Simulation summary

* Mg4ZrN4 (P-43m), Cu substituting for Mg (site 2 of 2), 1 in 16: MACE-MPA-0 (machine-learned potential) substitution energy E_sub 1.00 eV
* Al3As2Sb (Imm2, orthorhombic), (100) slab, 4.1 Å thick film: DFT-PBE EA 3.49 eV
* CaMg (Cmmm, orthorhombic), (100) slab, 3.9 Å thick film: DFT-PBE work function Φ 3.01 eV
* ordered AlSe0.5S0.5 (P6_3mc, hexagonal), 2D sheet, N = 2 layers: PBEsol+D3(BJ) (remark: doubtful) E_vac − E_VBM 5.85 eV
* ordered Sc0.5Al0.25Ga0.25N (Cm, monoclinic): GW (G0W0 from PBE) calculated energy gap 2.15 eV
* AlB3N2P2 (Cm), sheet, 1 layer: PET-OMAD-S+D3(BJ) (machine-learned potential) ΔHf -0.26 eV/atom
* gold monobromide (P4_2/ncm, tetragonal), Pb_Au, -1.6% biaxial strain in the (001) plane, 1/16 doping: DFT (LDA) (remark: doubtful: it includes the strain energy of another functional's geometry) substitution energy E_sub -0.22 eV
* ordered Hg0.5Zn0.5Se (R3m, rhombohedral), (11-20) slab, 8.3 Å thick film: DFT-PBEsol calculated min. direct gap 1.069 eV
* In6TeSe2S3 (Cm, monoclinic): MACE-MPA-0+D3(BJ) (machine-learned potential) ΔHf -0.50 eV/atom
* InAlO3 (C2/m, monoclinic), neutral Al_In, relative to the pure elements, supercell of 30 atoms: PBE+D3 (remark: doubtful: it includes the strain energy of another functional's geometry) defect formation enthalpy ΔHf -3.53 eV
* PtNiSi2 (Pmc2_1, orthorhombic), (010) slab, 5.9 Å thick film: DFT-PBEsol (remark: doubtful: it includes the strain energy of another functional's geometry) surface energy per unit area 2.43 J m-2
* wurtzite silicon carbide, neutral V_C, +1.5% biaxial strain in the (0001) plane, 36-atom supercell: DFT (r2SCAN) calculated largest gap near EF 1.754 eV, calculated electronic gap between occupied and empty levels 0.000 eV [experimental value: undoped SiC (2H, P63mc): band gap 3.2 eV]
* VTaNbC3 (P3m1, trigonal), neutral C_i, 24-site supercell: DFT (LDA) DOS within ~0.4 eV of EF 0.358 states/eV per atom
* Ge3C (P6_3mc, hexagonal), neutral V_Ge (next to 1 C), 32-atom supercell, C-rich conditions: DFT (LDA) (remark: doubtful: it includes the strain energy of another functional's geometry) defect formation enthalpy ΔHf 1.36 eV
* W2MoGe2Si4 (C2/m, monoclinic): DFT (r2SCAN) ΔHf -0.21 eV/atom
* MnBiSbTe4 (R3m), sheet, 1 layer: MACE-MPA-0 (machine-learned potential) (remark: doubtful: it includes the strain energy of another functional's geometry) ΔHf -0.17 eV/atom
* HfSTe, vanadium at the Hf position in a sheet, doped with 8.33% vanadium, biaxially strained in-plane by +2%: HSEsol (remark: doubtful: the k-mesh, or the interpolation on it, may be too coarse) E_vac − E_VBM 5.35 eV
* Ga2Al5 (R-3m, rhombohedral), neutral N_i, 28-site supercell: DFT-PBE DOS within ~0.4 eV of EF 0.372 states/eV per atom
* YSc2N3 (P-3m1): DFT-PBE ΔHf -1.81 eV/atom
* SnHfGeSiO8 (Pmmm, orthorhombic): SevenNet-l3i5 (machine-learned potential) ΔHf -2.17 eV/atom
* 3R-molybdenum ditelluride, 2D sheet, N = 3 layers: DFT (LDA) cleavage energy 0.24 J m-2
* Mg5ZnO6 (Cmmm, orthorhombic), (010) slab, 19.0 Å thick film: DFT (LDA) (remark: doubtful: it includes the strain energy of another functional's geometry) surface energy per unit area 1.16 J m-2
* Ga6P3SbAs2 (Pm, monoclinic): DFT (r2SCAN) density 4.843 g/cm3, average nearest-neighbor distance ⟨dNN⟩ 2.399 Å, lattice parameter a 6.908 Å, b 3.984 Å, c-axis length 9.753 Å, lattice angle β of the conventional cell 90.01 °
* CoCu (P-6m2), (11-20) surface, 7.4 Å film: DFT-PBEsol DOS within ~0.2 eV of EF 1.165 states/eV per atom, spin polarization ratio near the Fermi energy -66.96 %, highest spin magnetic moment among all atomic sites 1.805 μ_B
* Pt2Ni3Cu (P2/m, monoclinic), (001) slab, 12.5 Å thick film: DFT-PBEsol work function Φ 5.37 eV
* 4H(b)-tantalum diselenide, 2D sheet, N = 2 layers: DFT (LDA) (remark: doubtful) work function Φ 5.76 eV
* Na2Ag3Cl5 (C2/m, monoclinic): DFT (r2SCAN) (remark: doubtful: it includes the strain energy of another functional's geometry) ΔHf -1.21 eV/atom
* CrCTe (Pmn2_1, orthorhombic), N_C, 25% N doping: RPBE DOS within ~0.4 eV of EF 0.385 states/eV per atom, spin polarization ratio near the Fermi energy 66.06 %, total spin moment per cell 9.851 μ_B, highest spin magnetic moment among all atomic sites 2.798 μ_B
* ScInGa3AlN6 (Cm): DFT (LDA) (remark: doubtful: it includes the strain energy of another functional's geometry) ΔHf -0.92 eV/atom
* eskolaite (chromium(III) oxide), neutral Li_i, 40-site supercell: DFT-PBEsol (remark: doubtful) total spin moment per cell 0.002 μ_B, highest spin magnetic moment among all atomic sites 2.085 μ_B
* ordered Si1.5Ge0.5C (Pm, monoclinic): DFT-PBE average distance from Ge to its 4 nearest neighbors 2.113 Å, average distance from C to its 4 nearest neighbors 2.001 Å
* CdHg2STe2 (P3m1), (11-20) surface, 9.1 Å film: hybrid DFT (HSE06) calculated energy gap 1.56 eV